DFT results

1. rhodium gallium boride Rh6Ga2B (space group Fm-3m, no. 225): r²SCAN interband part of Im ε(ω) at a photon energy of 0.5 eV 68, interband part of Im ε(ω) at a photon energy of 0.75 eV 51, interband part of Im ε(ω) at a photon energy of 1 eV 41, interband part of Im ε(ω) at a photon energy of 1.25 eV 27, interband part of Im ε(ω) at a photon energy of 1.5 eV 27, interband part of Im ε(ω) at a photon energy of 2 eV 36
2. ScCo2SiB (space group I4mm, no. 107): r²SCAN interband part of Im ε(ω) at a photon energy of 3 eV 12, interband part of Im ε(ω) at a photon energy of 5 eV 7.2